RuOClF (Imm2, No. 44) was studied in r²SCAN+rVV10 shifted to the HSE06 gap, where its a-axis refractive index at 589 nm equals 2.37, its nb(589 nm) equals 9.31 and its refractive index n in the crystallographic c direction at λ = 589 nm equals 2.09.